matlockite-type BaFI (space group #129) by GGA-PBEsol => lattice constant a 4.596 Å, lattice constant c 7.880 Å, density 5.652 g/cm³, mean distance to the nearest neighbour 2.957 Å [observed: a = 4.654, c = 7.962 Å (PbFCl type, single crystal, X-ray diffraction); BaFI (P4/nmm): density = 5.45 g/cm³ (Eu-doped)]